DFT results

r²SCAN+D3(BJ) run on AgAuO₂ [P2₁/m, no. 11], superlattice with a 2 + 2 repeat finished: average bond length from Au to its 2 closest atoms = 2.026 Å, average bond length from Ag to its 2 closest atoms = 2.058 Å